(21$\bar{3}$0)-plane 180° domain wall of wz-AlN, IDB* model, kink interval 2½ cells, step mechanism: kink motion, biaxial strain (in the plane perpendicular to the polarization axis): -1% by r2SCAN+rVV10 → mean bond distance around Al atoms in the domain interior 1.880 angstrom, avg. Al bond length, DW region 1.872 angstrom, mean bond length of Al at the moving wall's transition state 1.869 angstrom
cubic In$_2$O$_3$, Cu substituting for In, most stable configuration of each charge state by DD-r2SCAN (remark: not checked against measurements) → ΔV$_{rel}$ (q = -1, E$_F$ = E$_V$) -3.0 Å^3, relaxation volume for q = -1, E$_F$ at the CBM -8.7 Å^3
Y-doped zinc-blende AlN (8.33% of cations replaced), relaxed lattice parameters and positions (zero stress), one Al$_{44}$Y$_4$N$_{48}$ SQS, no configurational averaging by DFT (PBEsol) (remark: not checked against measurements) → total energy difference with respect to the wurtzite phase 62.2 meV per formula unit
aqueous equilibrium [Hf(H2O)8]⁴⁺ + F⁻ ⇌ [HfF(H2O)7]³⁺ + H2O by r2SCAN-D4/SMD//B3LYP-D4 with 12 explicit outer waters (remark: the same calculation in ωB97M-V/SMD missed its lab check; the method's mean absolute error on like measurements is 1.9 log units) → log K for binding at 25 °C 9.3
splitting of molecularly adsorbed O$_2$ into 2 O adatoms on Al/Ni-terminated NiAl(110) by rev-vdW-DF2 (remark: this method missed its lab check; it probably has a faster way to split; no saddle, as the path falls straight to the products; a reactant or product has no intact minimum) → maximum energy along the proposed reaction path, relative to the gas-phase reactant -1.82 eV
cluster of 6 Pd atoms on Co(0001), lowest-energy structure lying parallel to the surface by RPBE → shortest Pd-Pd bond length in the cluster 2.80 angstrom, d$_{min}$ to surface Co 2.51 angstrom, net atomic charge summed over the cluster, Bader method -1.22 e, cluster-projected net spin moment, Hirshfeld scheme 1.8 μB, adhesion energy relative to the free cluster frozen in its supported geometry (positive = bound) 11.73 eV
gaseous W(OH)2⁺, quartet, cation of: dihydroxotungsten by ωB97X-D3(BJ) → charge on the W atom from Hirshfeld population analysis (HPA) 0.94 e, Hirshfeld charge per hydroxo ligand 0.03 e, Hirshfeld spin density on W 3.00, Hirshfeld spin population on each OH ligand 0.00
bare Mo(110), reaction MeSH → CH3S* + H* (by C-H scission; MeSH = methanethiol), 1.12 nm² cell, gas at 10 Pa by transition-state theory on r2SCAN+rVV10 (remark: this method missed its lab check on sticking probabilities; with estimated vibrations) → log10 of the pre-exponential factor for the reaction from the adsorbed state in s⁻¹ at 250 °C 13.8, log10 of the first-order rate constant for reaction of the adsorbed species, in s⁻¹, at 250 °C 7.1